First-principles data

1. Al3GaN2P2 [No. 156], (11-20) surface plane, 5.2-Å-thick slab: HISS ionisation energy 6.2 eV
2. Cd4ZnSe2Te3 [R3m], (11-20) surface, 8.8 Å film: AM05 ionisation energy 5.4 eV
3. Sn2CaS5 [No. 59], sheet, number of layers: 2: optB88-vdW ionisation energy 6.6 eV
4. Bi2Te3, sheet: PBEsol ionisation energy 5.3 eV
5. SnGe4S4Te [No. 160], (11-20) surface plane, 7.8-Å-thick slab: HSE06 ionisation energy 5.1 eV
6. NbAgRb2S4, (010) film, roughly 14 angstroms thick: r2SCAN ionisation energy 5.0 eV
7. CdPb3SSe3, sheet: HLE17 (remark: doubtful) ionisation energy 5.8 eV
8. ScSbTe [Pnma], (001) surface, 14.5 Å film: HSE06 ionisation energy 4.8 eV
9. Sb2SeTe2 [No. 10], sheet, 1 monolayer: HSE06+D3 ionisation energy 5.4 eV
10. VNbO5 [No. 11], (010) surface plane, 5.5-Å-thick slab: r²SCAN+D3(BJ) ionisation energy 7.5 eV
11. trizirconium tetranitride (Zr3N4) [No. 166], (11-20) surface plane, 8.5-Å-thick slab: PBEsol ionisation energy 3.4 eV
12. ordered InTe0.5Se0.5 [No. 8], sheet, number of layers: 4: HSE06+D3 (remark: doubtful) ionisation energy 5.5 eV